First-principles data

r2SCAN run on elpasolite AlH6LiNa2 finished: volume = 9.7 Å³ per atom
r2SCAN+U+rVV10 run on LiMnPO4·6H2O (R3) finished: volume = 8.1 Å³ per atom